DFT results

orthorhombic PtIr2W (Ama2, No. 40) / r²SCAN / C_abs/V of a small sphere in water (400–700 nm): 6.6 μm²/μm³ / C_abs/V of a small sphere in water (700–1350 nm): 3.5 μm²/μm³
tetragonal AlAu4Y2Si3 (P-4m2, No. 115) / r²SCAN / C_abs/V of a small sphere in water (400–700 nm): 13 μm²/μm³ / C_abs/V of a small sphere in water (700–1350 nm): 6.4 μm²/μm³
rhombohedral Au4Mg2LaCa (R-3m, No. 166) / r²SCAN / C_abs/V of a small sphere in water (400–700 nm): 30 μm²/μm³ / C_abs/V of a small sphere in water (700–1350 nm): 5.3 μm²/μm³
orthorhombic Co2Sc6Si (Immm, No. 71) / r²SCAN / C_abs/V of a small sphere in water (400–700 nm): 14 μm²/μm³ / C_abs/V of a small sphere in water (700–1350 nm): 4.6 μm²/μm³
cubic Ti4Ag3YO12 (Im-3, No. 204) / r²SCAN / C_abs/V of a small sphere in water (400–700 nm): 9.2 μm²/μm³ / C_abs/V of a small sphere in water (700–1350 nm): 1.4 μm²/μm³
tetragonal Ga3Au4PdLa2 (P-4m2, No. 115) / r²SCAN / C_abs/V of a small sphere in water (400–700 nm): 25 μm²/μm³ / C_abs/V of a small sphere in water (700–1350 nm): 5.1 μm²/μm³
tetragonal AgCuZr4 (P4/mmm, No. 123) / r²SCAN / C_abs/V of a small sphere in water (400–700 nm): 13 μm²/μm³ / C_abs/V of a small sphere in water (700–1350 nm): 4.4 μm²/μm³
Ba2Rh3IrGe4 (P-4m2) / r²SCAN / C_abs/V of a small sphere in water (400–700 nm): 17 μm²/μm³ / C_abs/V of a small sphere in water (700–1350 nm): 5.7 μm²/μm³
tetragonal In3CuCa4 (P4/mmm, No. 123) / r²SCAN / C_abs/V of a small sphere in water (400–700 nm): 29 μm²/μm³ / C_abs/V of a small sphere in water (700–1350 nm): 6.0 μm²/μm³
tetragonal GaAg12Mg3 (P4/mmm, No. 123) / r²SCAN / C_abs/V of a small sphere in water (400–700 nm): 28 μm²/μm³ / C_abs/V of a small sphere in water (700–1350 nm): 0.77 μm²/μm³
tetragonal Sn5Mg4 (I4/mmm, No. 139) / r²SCAN / C_abs/V of a small sphere in water (400–700 nm): 6.2 μm²/μm³ / C_abs/V of a small sphere in water (700–1350 nm): 1.2 μm²/μm³
monoclinic Ag3O4 (P2_1/c, No. 14) / r²SCAN / C_abs/V of a small sphere in water (400–700 nm): 13 μm²/μm³ / C_abs/V of a small sphere in water (700–1350 nm): 3.3 μm²/μm³
orthorhombic Zn4Rh4Y3 (Immm, No. 71) / r²SCAN / C_abs/V of a small sphere in water (400–700 nm): 14 μm²/μm³ / C_abs/V of a small sphere in water (700–1350 nm): 4.1 μm²/μm³
cubic FeSi (Pm-3m, No. 221) / r²SCAN / C_abs/V of a small sphere in water (400–700 nm): 10 μm²/μm³ / C_abs/V of a small sphere in water (700–1350 nm): 5.1 μm²/μm³
monoclinic AlGa2Zr2 (C2/m, No. 12) / r²SCAN / C_abs/V of a small sphere in water (400–700 nm): 13 μm²/μm³ / C_abs/V of a small sphere in water (700–1350 nm): 5.1 μm²/μm³
LaOs4Sb12 (Im-3) / r²SCAN / C_abs/V of a small sphere in water (400–700 nm): 6.8 μm²/μm³ / C_abs/V of a small sphere in water (700–1350 nm): 1.8 μm²/μm³